Simulation summary

PBEsol + non-self-consistent spin-orbit coupling on rescaled r²SCAN geometries predicts that an unsupported Ø 0.98 nm nanowire with [2-1-10] axial orientation, made of trigonal Pt2Al3 (P-3m1) (20 atoms per repeat, as Al12Pt8) (remark: partly reconstructed from the ideal cut) has a density of states at the Fermi level of 0.512 states/(eV atom). RPBE on rescaled r²SCAN geometries gives a free-standing 2.91 nm thick (110) film of OsSi (Pm-3m) (14 atomic layers) a density of states at the Fermi level of 0.282 states/(eV atom). LDA on PBEsol geometries gives disorder due to antisite defects in hexagonal Sc2Al (P63/mmc) (long-range order parameter 0.01, where 1 is ordered and 0 random) (remark: the lattice partly rebuilt itself on relaxing; a cell changed shape, which a film might not allow) a density of states at the Fermi level of 1.2 states/(eV atom) and an energy per atom relative to the perfect crystal of 0.160 eV/atom. DFT-PBEsol gives random substitution of iridium by hafnium in cubic iridium (Fm-3m) (2.9 per 100 lattice sites) a density of states at the Fermi level of 0.88 states/(eV atom). DFT-r2SCAN predicts that a freestanding 0.67-nm-thick (0001)-oriented thin film of hexagonal rhenium (P63/mmc) (3 atomic layers) has a density of states at the Fermi level of 1.26 states/(eV atom). DFT-PBEsol predicts that randomly placed Mo atoms on Ru sites in Ru (P63/mmc) (6.2 per 100 lattice sites) has a density of states at the Fermi level of 0.77 states/(eV atom). DFT-r2SCAN gives an unsupported Ø 1.32 nm nanowire with [100] axial orientation, made of cubic ScAl (Pm-3m) (24 atoms per repeat, as Al12Sc12) (remark: magnetic here, unlike the bulk, perhaps spuriously) a density of states at the Fermi level of 0.532 states/(eV atom). LDA on PBEsol geometries predicts that random substitution of tantalum by hafnium in cubic elemental tantalum (Im-3m) (12.0 per 100 lattice sites) has a density of states at the Fermi level of 1.4 states/(eV atom).